First-principles data

Formula	Symmetry	Case	Method	Remark	Result
Mo	Im-3m	Br hopping between interstitial positions, Br adjacent to 5 Mo at the highest saddle of the three-dimensional diffusion path, with host Mo shifted out of lattice positions	r2SCAN	-	Bader charge of Br -0.77 e; Bader volume of Br 15.1 Å³
amorphous Si3N4 (NH2: 4.3 nm⁻², NH: 4.3 nm⁻²)	-	Br atom (in Br3Hf; bonded to Hf) of reacted HfBr4 (split into Br3Hf (on N) and Br (on Si)), surface coverage 0.86 nm⁻²	r2SCAN on r2SCAN+rVV10 geometries	one small patch, and a learned potential made the glass; the surface is metastable, as it has a lower form; other products may be lower	Bader charge of Br (ground state) -0.61 e; Bader charge of Br (with the core hole, counting its charge) 0.10 e; adsorbate's gain of Bader electrons with the core hole (which overstates the charge transfer) 0.21
clean (110)-oriented RuAl surface	-	Br atom (bonded to H, and to Ru of the surface) of intact adsorbed HBr, surface coverage 1.00 nm⁻²	r2SCAN on r2SCAN+rVV10 geometries	at best metastable, as a reacted form is lower	Bader charge of Br (ground state) -0.11 e; Bader charge of Br (with the core hole, counting its charge) 0.22 e; adsorbate's gain of Bader electrons with the core hole (which overstates the charge transfer) 0.66
clean Cu(111) surface	-	Br atom (bonded to 3 Cu of the surface) of reacted HBr (split into Br (on Cu) and H (on Cu)), surface coverage 1.14 nm⁻²	r2SCAN on r2SCAN+rVV10 geometries	other products may be lower	Bader charge of Br (ground state) -0.44 e; Bader charge of Br (with the core hole, counting its charge) 0.02 e; adsorbate's gain of Bader electrons with the core hole (which overstates the charge transfer) 0.54